DFT results

| Formula | Case | Method | Remark | Energy of the transition state relative to the gas-phase reactant [eV] |
|---|---|---|---|---|
| the reaction HCHO* → CH2* + O* on Rh(111) precovered with 1.9 (MeCp) per nm² | 1.57 nm² cell | rev-vdW-DF2 | this method missed its lab check on clean surfaces' barriers; any barrier to entering the layer is left out | -0.04 |